Calculated properties

When gaseous CrO2Br2 (name: dibromodioxochromium) is calculated with G0W0@ωB97X-D3(BJ)//ωB97X-D3(BJ) (remark: not checked against measurements), the negative of the energy of occupied level 13 relative to vacuum, counted from the highest, degenerate levels grouped is 29.7 eV.
We ran HISS on an O vacancy near the interface of HfO2/SiO2 on Si(001) (model 2) (3.7 Å into the amorphous HfO2 from interface 3, the second interface of SiO2 with HfO2, at a site bonded to 3 Hf, Fermi level at the VBM of Si, against O2 molecules) (remark: one site in one model; a lower structure may be missing; not checked against measurements) and found that its formation energy of the defect with charge q = +2 is 3.70 eV.
When the gas-phase dissociation Ti(NHMe)(NMe2)3⁺ → Ti(NMe2)3⁺ + NHMe is calculated with ωB97M-V//ωB97X-D3(BJ) (remark: not checked against measurements), the reaction energy for dissociation at 0 K is 2.39 eV.
When oxygen in-diffusion at Pd(111) (initial state: most stable surface site, final state: most stable subsurface site down to 2.15 Å, moving atom: the most weakly adsorbed of 9 O per cell (15.1 nm⁻²), others remain adsorbed) is calculated with BEEF-vdW on rescaled rev-vdW-DF2 geometries (remark: not checked against measurements; metastable, as a structure with a displaced host atom lies over 1 eV lower; the highest saddle may be that of a move along the surface; the saddle leads to a state with a displaced host atom; not the effective barrier, as the route passes a lower minimum that would trap the atom), the transition-state energy relative to the initial state, excluding zero-point energy is 0.53 eV.
When Cl trapped at a vacancy of Si in TiSi2 in Cmcm (the lowest of the inequivalent Si sites, Cl next to 4 Ti and 8 Si) is calculated with r²SCAN, the nearest Cl–Ti separation is 2.58 angstrom, the nearest Cl–Si separation is 2.67 angstrom and the Cl–vacancy distance (vacancy on the nearest ideal Si site) is 0.11 angstrom.
We ran r2SCAN molecular dynamics on the recoil ejection of GeF from the surface of pristine Ge(100) in the p(2×2) buckled-dimer reconstruction after an uptake of 12.5 F atoms nm⁻² (outward-normal kick to the whole GeF group, 2 Ge-Ge and 2 Ge-F bonds to the surface, Ge 1.73 Å below the highest atom, 1.28 nm² cell, 0 K, one trajectory, 5.754 eV recoil) and found that its atomic-sphere magnetic moment of the GeF group at t = 15.71 fs is 0.00 μB, its atomic-sphere magnetic moment of the GeF group at t = 33.33 fs is 0.00 μB, its atomic-sphere magnetic moment of the GeF group at t = 52.95 fs is 0.00 μB, its atomic-sphere magnetic moment of the GeF group at t = 75.83 fs is 0.00 μB, its atomic-sphere magnetic moment of the GeF group at t = 98.71 fs is 0.00 μB and its atomic-sphere magnetic moment of the GeF group at t = 121.6 fs is 0.00 μB.
When the point defect Zr_Mo in trimolybdenum silicide (Mo3Si) in Pm-3n (chemical-potential range limited by precipitation of the pure elements or by vacancies forming spontaneously, without other compounds as competing phases) is calculated with optB86b-vdW on r2SCAN geometries (remark: not checked against measurements), the Zr impurity formation energy in the Mo-rich limit, referenced to bulk Zr is -0.15 eV and the Zr impurity formation energy in the Si-rich limit, referenced to bulk Zr is -0.55 eV.
We ran r2SCAN+rVV10 on Cl2 bound to hydroxylated monoclinic HfO2(001), areal density of bridging OH 7.6/nm² (non-dissociative adsorption, θ = 0.95 nm⁻²) (remark: not checked against measurements) and found that its E_ads (negative for stable adsorption) is -0.62 eV.
When Hf on Au's site in Au in Fm-3m is calculated with optB86b-vdW on r2SCAN geometries (remark: not checked against measurements), the solution energy of Hf relative to bulk Hf is -1.84 eV.
We ran rev-vdW-DF2 on the reaction AlH2(dmap)* → AlH2* + dmap* on Al/Cu-terminated θ-CuAl2(101) (dmap: 1-dimethylamino-2-propoxide) (remark: the barrier may be far too high, as the path may not begin at the reactant's lowest pose; DFT didn't follow the whole path) and found that its Al–N distance in the transition state, breaking bond is 3.30 angstrom, its TS imaginary mode frequency with a frozen slab (absolute value) is 23 cm^-1, its Q_ads^TS (Bader, net) is -0.64 e and its change in forward activation energy on including zero-point energy is -0.02 eV.
We ran ωB97M-V//ωB97X-D3(BJ) on the gas-phase dissociation Hf(NMe2)3(OSiH3) → Hf(NMe2)2(OSiH3) + NMe2 (remark: not checked against measurements) and found that its energy required to break the bond at T = 0 K is 4.14 eV.
When the H3PO4-assisted Si-Ge hydrolysis step in aqueous etching of SiGe (modeled by the SiH(OH)2-GeH3 cluster) (with 3 extra explicit water molecules and 1 M etchant, via an associative route) is calculated with r2SCAN-D4/SMD//B3LYP-D4 (remark: this method missed its lab check), the relative Gibbs energy of the pre-reactive complex (25 °C, separated reactants as zero) is 15.0 kJ mol⁻¹, the relative Gibbs energy of intermediate 1 (adduct, 25 °C, separated reactants = 0) is 66.3 kJ mol⁻¹, the Gibbs energy at 25 °C of the second transition state, where the silicon–germanium bond breaks, referenced to infinitely separated reactants is 76.4 kJ mol⁻¹, the ΔG(separated reactants → Int2) at 25 °C, with the bond cleaved and a new substituent on the central atom is 49.3 kJ mol⁻¹ and the relative Gibbs energy of the post-reaction complex (25 °C, separated reactants as zero) is -78.0 kJ mol⁻¹.
When the transition state in the aqueous cleavage of the Hf-N bond of Hf(OH)3-NH2 (a cluster model of the oxidised surface of a nitride of Hf) by acid hydrolysis with H3O⁺ (3 further explicit waters, etchant at 1 mol/L, hydrolysis; at this point: Hf-N breaks) is calculated with B3LYP-D4/C-PCM, the modulus of the imaginary frequency ωi is 176 cm^-1.
We ran HSE06 on r2SCAN geometries on an O atom (bonded to 3 Ga; 2.54 Å from the defect) at an O vacancy holding two H (charge +2; as one H on metal and a hydroxyl; the missing O was bonded to 3 Ga; nearest metals Ga at 1.9 Å, Ga at 2.2 Å, Ga at 2.3 Å, In at 3.5 Å and Ga at 3.7 Å) in amorphous In-Ga oxide (In:Ga = 1:5) (remark: such values missed their lab check; a learned potential made the glass) and found that its NQCC C_Q for ¹⁷O is 6.36 MHz.
When the reaction MoH2Cp2* → MoH2(Cp)* + (Cp)* on Mo(110) precovered with 11.4 NH per nm² (slab cell with a surface area of 1.75 nm²) is calculated with rev-vdW-DF2 (remark: this method missed its lab check on clean surfaces' barriers; it may split as it lands), the transition-state energy relative to the adsorbed reactant is 1.83 eV.
When N on O's site with added H near the interface of amorphous Al2O3 on amorphous In3GaZn2O8 (2.4 Å into the amorphous In3GaZn2O8 from interface 1) is calculated with r²SCAN (remark: one site in one model; includes a wider rearrangement of the stack; its depth differs with its charge; the passivant doesn't stay bonded at the defect; not checked against measurements), the binding energy of H relative to a free H atom (positive if bound), charge state +5 before and after binding is 3.06 eV, the detachment energy of hydrogen as a free atom when the Fermi level lies at the valence band edge of amorphous In3GaZn2O8 is 3.28 eV and the Eb(H) at EF = midgap of a-In3GaZn2O8 (vs. free H atom, Eb > 0 means bound) is 3.06 eV.
When the point defect Ga_Zr in monoclinic zirconium dioxide (charge +2, spin 3/2, about C1 symmetry, nucleus: Zr with 7 O at 2.02 to 2.29 Å, 2.29 Å from the atom with the most spin) is calculated with DD-PBE0 on HSE06 geometries (remark: a lower, rearranged state exists; the isotropic part is numerically unsure by about 3 MHz; the isotropic part lacks core polarization), the ⁹¹Zr isotropic hyperfine coupling constant is 5.79 MHz.
We ran r2SCAN+rVV10 + transition-state theory with a kT/h prefactor on an O vacancy near the interface of SiO2 on relaxed Si0.25Ge0.75(001) (5.4 Å into the amorphous SiO2 from interface 1, total charge 0, reaction: Si-Si + H2 → Si-H + H-Si) (remark: one path at one site in one model; may include a change elsewhere in the stack; not checked against measurements) and found that its lg(kf/s⁻¹), ZPE-corrected, at 125 °C is -14.4, its lg(kf/s⁻¹), ZPE-corrected, at 400 °C is -3.0, its log10 of the reverse-reaction rate per second with zero-point vibrational energy correction, 125 °C is -26.0 and its log10 of the reverse-reaction rate per second with zero-point vibrational energy correction, 400 °C is -9.9.
We ran r²SCAN on the S_O-Li_Zn complex in zinc oxide (ZnO) (most favourable atomic arrangement for each defect charge) (remark: not checked against measurements) and found that its relaxation volume in charge state -1 with the Fermi level at the valence band maximum is 7.0 Å^3, its relaxation volume (charge state -1, electron reservoir at the CBM) is 5.3 Å^3, its dE_f/dε_∥ ((001) biaxial strain, tension positive, charge state -1, EF = E_VBM) is -58 meV/%, its minimum ∂E_form/∂ε over orientations, uniaxial tension along [100] with lateral relaxation, charge state -1, Fermi level at Ev is -18 meV/% and its maximum strain derivative of the defect formation energy over orientations, uniaxial tension along [100], charge state -1, Fermi level at the VBM is -10 meV/%.
We ran harmonic transition-state theory on r2SCAN+rVV10//rev-vdW-DF2 on the reaction AlH2(EtCp)* → AlH2* + (EtCp)* on Al-terminated NiAl(100) (remark: the same calculation in rev-vdW-DF2 missed its lab check on barriers; an adsorbate's ring lies on the surface, and has nearly left its metal; the barrier may be far too high, as the top wasn't joined to the reactant; no saddle, as the path falls straight to the products) and found that its log10 of the forward rate constant in s⁻¹ at 200 °C is 10.4, its log10 of the forward rate constant in s⁻¹ at 300 °C is 11.1 and its log10 of the forward rate constant in s⁻¹ at 400 °C is 11.5.
When the gas-phase ligand-exchange reaction ZnH(C2H5) + SiH4 → ZnH2 + SiH3CH2CH3 is calculated with r2SCAN-D4//ωB97X-D3(BJ) (remark: not checked against measurements), the ΔH‡(298 K) relative to separated reactants on the singlet surface is 112.8 kJ mol⁻¹.
We ran r2SCAN+rVV10 on an antiparallel bilayer of CdCl2 on HfSe2 with its upper layer shifted 1/6 of the cell's long diagonal from AbC CbA stacking (sites lettered from the bottom, anions in capitals, strained to a common lattice, AbC AcB is at 1/3) (remark: not checked against measurements) and found that its energy measured from that of the AbC AcB stacking sequence is 41.81 meV per unit cell, its vertical distance between the nearest atomic planes of adjacent layers is 3.460 angstrom and its electrostatic potential difference (vacuum above minus vacuum below) is 62.5 mV.
When interstitial oxygen in low-density amorphous InGaZnO4 (5.53 g/cm³) (relative to (1/2)O2 with EF at the CB minimum, site whose relaxed q = 0 state is a peroxy group, bonds in Å: first O to Ga 1.94 and In 2.19, second O to Ga 2.02 and In 2.14) is calculated with DD-PBE0 (remark: a learned potential made the glass; not checked against measurements, and a related check on crystals missed; one site in one model), the formation energy at charge 0 is 0.92 eV and the formation energy at charge -2 is -2.30 eV.
When a Cl atom (in Cl3Ti; bonded to Ti) of reacted TiCl4 (split into Cl3Ti (on Ge and Si) and Cl (on Si)) on pristine Si0.5Ge0.5(100) with buckled dimers in a p(2×2) arrangement (surface coverage 0.82 nm⁻²) is calculated with HSE06 ΔSCF on r2SCAN+rVV10 geometries (remark: not checked against measurements; one random arrangement of the alloy; other products may be lower; less sure, as electrons probably drifted into a level that the hole pulls down), the Cl 2p3/2 XPS chemical shift referenced to the Cl atom bonded to Ti in the free TiCl4 molecule is -2.49 eV.
We ran rev-vdW-DF2 on an ordered monolayer of the alcohol C10H5F17O (R-OH → RO* + H*, R = 1H,1H,2H,2H-perfluorodecyl, H* on a surface anion) on bare rutile GeO2(110) (3.74 molecules per nm², 2 per cell) (remark: not checked against measurements; sensitive to the slab's thickness; protons moved, so the layer isn't quite the equation's product) and found that its SAM formation energy per molecule vs the unfunctionalized surface and gas-phase precursor (negative if exothermic) is -2.07 eV and its ΔE_rxn per unit area (vs uncoated surface + gas, negative if exothermic) is -7.7 eV/nm².
When the band of the antisymmetric deformation of GeH3 bonded to Si (2 modes per cell) at the reacting site before the step GeH3* → GeH* + H2(g) (at two bonded surface atoms (Si-GeH3 and Si-H)) on otherwise H-covered Si(110) (1.3 nm² cell) is calculated with rev-vdW-DF2 (remark: not checked against measurements), the IR intensity per cell from the dynamic dipole normal to the surface is 1.9 km/mol.
We ran RPBE on Pt at the Cu(111)/TiN(111) coincidence interface with Ti-terminated TiN (one solute per 0.66 nm² of interface, lattice-matched at 4:3 surface cells with a 30° twist, mismatch strain of -2.4% and -2.4% taken up by TiN) (remark: the same calculation in r2SCAN missed its lab check; an idealized interface, with no sites tried inside the TiN; the conductor would break within itself first) and found that its Rice-Wang embrittlement energy per solute atom, signed negative for embrittlers and positive for cohesion enhancers, solute ending up on the TiN fracture surface is -0.28 eV.
When the point defect Sn_As in gallium arsenide (GaAs) (charge 0, spin 1/2, about C1 symmetry, nucleus: As with 4 Ga at 2.45 to 2.48 Å, 3.98 Å from the atom with the most spin) is calculated with DD-PBE0 on HSE06 geometries (remark: probably depends on the cell's size; sensitive to the k-mesh), the net unpaired spin inside the atomic Voronoi polyhedron is 0.047 electrons.
We ran LDA on Ce-doped antipolar orthorhombic Pbca ZrO2 with 12.5% of the cation sites occupied by Ce (Zr28Ce4O64 SQS supercell, one configuration, matched to the polar phase's (001) plane at 0% biaxial strain, own lowest-energy orientation) (remark: not checked against measurements) and found that its shortest lattice parameter of the pseudocubic cell is 5.051 angstrom, its pseudocubic lattice parameter bpc, with apc ≤ bpc ≤ cpc is 5.068 angstrom and its long-axis lattice parameter of the pseudocubic cell is 5.243 angstrom.
We ran CCSD(T)//ωB97X-D3(BJ) on vapor-phase SiHCl insertion into a bond of SiBr4 producing SiHBrClSiBr3 (remark: the same calculation in ωB97M-V missed its lab check on activation energies; its basis overbinds saddles with such heavy atoms, so the barrier is probably too low) and found that its ΔH‡(298 K) relative to separated reactants on the singlet surface is 12.2 kJ mol⁻¹.
We ran ωB97M-V//ωB97X-D3(BJ) on the protolytic ligand substitution of HfCl4(g) with CH3C(O)OH(g) that produces Hf(CH3C(O)O)Cl3(g) and releases HCl(g) (remark: this method missed its lab check on activation energies) and found that its ΔH‡(298 K) relative to separated reactants on the singlet surface is -13.1 kJ mol⁻¹.
We ran PBEsol on niobium trialuminide (NbAl3) in I4/mmm (D0₂₂ structure, equibiaxial tension in (110), normal direction relaxed) and found that its mean in-plane Cauchy stress at a biaxial strain of 0.8% is 2.64 GPa, its mean in-plane Cauchy stress at a biaxial strain of 2% is 6.21 GPa, its mean in-plane Cauchy stress at a biaxial strain of 4% is 11.3 GPa, its mean in-plane Cauchy stress at a biaxial strain of 6% is 15.3 GPa, its mean in-plane Cauchy stress at a biaxial strain of 8% is 18.4 GPa and its mean in-plane Cauchy stress at a biaxial strain of 10% is 20.8 GPa.